HSE12 gives an In substitutional on Sn in Pd8AuSn2 in P-1, No. 2 (1 out of 6) a density of states within about 0.4 eV of the Fermi level of 0.275 states/eV per atom.

DFT-LDA predicts that an Y substitutional on Zr in ZrRu3C in Pm-3m, No. 221 (1 out of 8) has a density of states within about 0.4 eV of the Fermi level of 0.362 states/eV per atom.

AM05 gives TaRhNi2 in Amm2, No. 38 a density of states within about 0.4 eV of the Fermi level of 0.491 states/eV per atom.

HSE06 hybrid DFT predicts that Ru4NiAl5 in C2/m, No. 12 has a density of states within about 0.4 eV of the Fermi level of 0.265 states/eV per atom.

vdW-DF-C09 predicts that a La substitutional on W in WAlO4 in Cmmm, No. 65 (1 out of 4) (remark: doubtful: the average over energy may be far from the value at the Fermi level itself, and can even change the other way) has a density of states within about 0.4 eV of the Fermi level of 0.122 states/eV per atom.

vdW-DF2 predicts that a neutral vacancy on the Ti sublattice (site 1 of 6) in Ti6Cr2C3N5 in P1, No. 1 (32-atom simulation cell) has a density of states within about 0.4 eV of the Fermi level of 0.395 states/eV per atom, a spin polarisation near the Fermi level of 25.89 %, a net spin moment of the cell of 8.623 μB and a largest spin moment on one atom of 2.143 μB.

r2SCAN meta-GGA gives a neutral vacancy on the Pt sublattice in Ca3Pt2Rh2Ge4 in Immm, No. 71 (33-atom simulation cell) a density of states within about 0.4 eV of the Fermi level of 0.385 states/eV per atom.

r2SCAN meta-GGA predicts that SrPtIn in P2_13, No. 198 has a density of states within about 0.4 eV of the Fermi level of 0.467 states/eV per atom.

r2SCAN meta-GGA predicts that neutral Ir on the Ta site (next to 10 Ir and 2 Ta) in Ta3Ir5 in Cmmm, No. 65 (32-atom simulation cell) has a density of states within about 0.4 eV of the Fermi level of 0.560 states/eV per atom.

r2SCAN meta-GGA gives neutral Ru on the Li site in LiRuO3 in C2/m, No. 12 (30-atom simulation cell) a density of states within about 0.4 eV of the Fermi level of 0.503 states/eV per atom.

HSE06 hybrid DFT gives neutral Sn on the Mg site (14-fold site) in Mg4PdAg2Sn in R-3m, No. 166 (32-atom simulation cell) a density of states within about 0.4 eV of the Fermi level of 0.238 states/eV per atom.

r2SCAN meta-GGA predicts that a Mo substitutional on W in WAl5 in P6_322, No. 182 (1 out of 6) has a density of states within about 0.4 eV of the Fermi level of 0.183 states/eV per atom.